Simulation summary

We ran r2SCAN on trigonal Y₂PdGa₆ (space group P3̄m1) and found that its spectral width of the hyperbolic regime is 0.00 eV and its average imaginary part of the interband relative permittivity (800–2500 nm) is 48.
We ran r2SCAN on cubic Hg₃(PO₄)Cl (space group P2₁3) and found that its phosphorus electric field gradient (Vzz) is -2.39 ×10²¹ V/m², its EFG asymmetry parameter η at the P site is 0.00, its chlorine electric field gradient (Vzz) is -2.43 ×10²¹ V/m², its EFG asymmetry parameter η at the Cl site is 0.00, its magnitude of the Cl quadrupole coupling constant is 4.80 MHz and its highest Cl NQR frequency is 2.40 MHz.
When AgGaI2Br2 (space group P1) is calculated with r2SCAN+rVV10, the mean Ag Bader volume is 25.0 Å³, the mean Ga Bader volume is 14.0 Å³, the mean I Bader volume is 46.4 Å³ and the mean Br Bader volume is 38.7 Å³.
We ran r2SCAN+U on triclinic CaCo₃(CO₃)₄ (space group P1) (remark: Some of its fitted couplings may be false, so none of these values can be relied on) and found that its Curie-Weiss temperature θCW is -12 K.
When Sc5Ga3 (space group C2/m) is calculated with r2SCAN, the saturation magnetic polarisation Js is 0.020 T and the spin polarisation P(EF) is 12 %.
When tetragonal Mg₅AgIn₄ (space group P4/mmm) is calculated with r2SCAN, the reflectivity at 450 nm is 79 %, the reflectivity at 550 nm is 84 %, the reflectivity at 633 nm is 85 % and the reflectivity at 650 nm is 85 %.
When MoCr2PtN (space group P4/mmm) is calculated with r2SCAN, the magnitude of the Cr quadrupole coupling constant is 12.8 MHz, the highest Cr NQR frequency is 6.62 MHz, the nitrogen electric field gradient (Vzz) is -1.01 ×10²¹ V/m², the EFG asymmetry parameter η at the N site is 0.00, the magnitude of the N quadrupole coupling constant is 0.499 MHz and the highest N NQR frequency is 0.374 MHz.
When monoclinic CaNi₃Si₂ (space group C2/m) is calculated with r2SCAN, the DOS(EF) is 0.59 per eV per atom.
When triclinic Nd₄Zr₃O₁₂ (space group P1̄) is calculated with r2SCAN, the hole mass 11° off [110] is 3.5 m_e, the hole mass 17° off [11̄1̄] is 6.5 m_e and the hole mass 6° off [11̄1] is 14 m_e.
We ran r2SCAN+rVV10 on tetragonal Tl₂BeSnSe₄ (space group I4̄) and found that its electron effective mass m* is 0.97 m_e.
We ran r2SCAN on orthorhombic Ca₃InN₃ (space group Cmcm) and found that its electron density-of-states effective mass is 0.26 m_e, its Nc at 300 K is 3.4e+18 per cm³, its gap to the next-higher conduction band is 1.26 eV, its effective mass of holes is 0.70 m_e, its density of states effective mass of holes is 1.4 m_e and its 300 K effective density of valence-band states NV is 4.1e+19 per cm³.
When tetragonal Hf₂GeSb₃ (space group P4̄m2) is calculated with r2SCAN, the volume per atom is 22.3 Å3/atom.
We ran r2SCAN on NaEuP2S6 (space group P-1) and found that its dNN(P–S) is 2.01 Å, its dNN(Na–S) is 2.86 Å and its dNN(Eu–S) is 2.89 Å.
When rhombohedral FeCr(PO₄)₂ (space group R3) is calculated with r2SCAN+U, the electron density-of-states effective mass is 8.8 m_e, the Nc at 300 K is 6.6e+20 per cm³, the energy of the next same-spin conduction band above the lowest conduction band is 0.00 eV, the opposite-spin CB edge relative to the overall CB minimum is 0.07 eV, the density of states effective mass of holes is 18 m_e and the 300 K effective density of valence-band states NV is 2e+21 per cm³.
We ran r2SCAN on cubic LaPt₄Zn (space group F4̄3m) and found that its Drude plasma frequency is 4.00 eV, its Fermi velocity vF (rms) is 5.65 ×10⁵ m/s and its ρ·λ is 18.5 ×10⁻¹⁶ Ω m².
We ran r2SCAN on cubic WRu₃ (space group Pm3̄m) and found that its bulk modulus B0 is 334 GPa.
We ran r2SCAN on 99Ru Mössbauer spectroscopy of tetragonal Nb₂NiRuSn₂ (space group I4̄2d) and found that its Ru Mössbauer isomer shift with respect to ruthenium metal is -0.02 mm/s, its electric quadrupole interaction parameter eQV_zz for ruthenium is 0.11 mm/s, its ruthenium electric field gradient (Vzz) is 1.46 ×10²¹ V/m² and its EFG asymmetry parameter η at the Ru site is 0.00.
When monoclinic La₄In₅Ge₂ (space group P2/m) is calculated with r2SCAN, the ρλ figure of merit along the worst transport axis is 28.7 ×10⁻¹⁶ Ω m².
We ran r2SCAN on orthorhombic palladium(III) oxide (Pd₂O₃) (space group Cmmm) and found that its C_abs/V of a small sphere in water (400–700 nm) is 17 μm²/μm³ and its C_abs/V of a small sphere in water (700–1350 nm) is 4.3 μm²/μm³.
We ran r2SCAN on Mg2Pd4In3 (space group P-3m1) and found that its magnesium electric field gradient (Vzz) is 0.52 ×10²¹ V/m², its EFG asymmetry parameter η at the Mg site is 0.00, its magnitude of the Mg quadrupole coupling constant is 2.49 MHz and its highest Mg NQR frequency is 0.747 MHz.
We ran r2SCAN+rVV10 on monoclinic TlCuHgS₂ (space group P2/c) and found that its dNN(Cu–S) is 2.13 Å, its dNN(Hg–S) is 2.58 Å and its dNN(Tl–S) is 3.12 Å.
When orthorhombic KLiCu₂Cl₄ (space group I222) is calculated with r2SCAN+rVV10, the ΔE(VB1–VB2) is 1.03 eV.
When Sc3Co2IrSn3 (space group P-62m) is calculated with r2SCAN, the mean Sc Bader volume is 11.5 Å³, the mean Co Bader volume is 20.4 Å³, the mean Ir Bader volume is 22.7 Å³ and the mean Sn Bader volume is 22.7 Å³.
We ran r2SCAN on Pa3PuO8 (space group Pm-3m) and found that its dNN(Pa–O) is 2.34 Å and its dNN(Pu–O) is 2.42 Å.